Compound	Symmetry	System	experimental value	Method	Remark	EA [eV]
HgCd3S2Se2	R3m, #160	(11-20)-oriented surface, film thickness 6.3 Å	-	HSE06 hybrid DFT	-	3.99
Ti2TeSe6	-	sheet	-	HISS	-	4.90
zinc aluminum selenide	I-42m, #121	(101)-oriented surface, film thickness 9.7 Å	-	DFT-LDA	-	4.23
Zn2Cd3MgS6	P31m, #157	(10-10)-oriented surface, film thickness 6.0 Å	-	EV93	-	3.16
wolframite indium niobate	-	(010)-oriented surface, film thickness 17.4 Å	-	r2SCAN+SOC	-	3.53
Ga5P2Sb3	Imm2, #44	(100)-oriented surface, film thickness 4.1 Å	-	r2SCAN-L	-	3.72
AlCaSiH	P3m1, #156	(11-20)-oriented surface, film thickness 4.1 Å	-	r2SCAN+rVV10	-	3.49
vanadium dioxide	Cmcm, #63	(110)-oriented surface, film thickness 4.7 Å	-	HSE06 hybrid DFT	-	4.93
ZnCaP	C2/m, #12	(001)-oriented surface, film thickness 18.8 Å	-	PBEsol+D3(BJ)	-	2.21
potassium manganese chloride	P4/mbm, #127	(100)-oriented surface, film thickness 6.9 Å	-	HSE03	not the ground state	2.17
Mg2SSe	Pmmn, #59	(010)-oriented surface, film thickness 21.3 Å	-	SCAN	-	2.69
CdTe	P42/mnm	(001) surface, 11.5 Å film	CdTe (cubic, F-43m): electron affinity = 4.28 eV	GGA-PBEsol	-	3.90
InBa2O3Cl	P4/nmm, #129	(100)-oriented surface, film thickness 10.5 Å	-	GGA-PBEsol	-	2.91
scandium(III) telluride	Immm, #71	(010)-oriented surface, film thickness 14.4 Å	-	HSE06 hybrid DFT	-	4.22
RuK2Br6	C2/m, #12	(110)-oriented surface, film thickness 11.7 Å	-	HSE06 hybrid DFT	-	5.18
CuAgCs2O4	Amm2, #38	(010)-oriented surface, film thickness 13.0 Å	-	DFT-LDA	-	3.16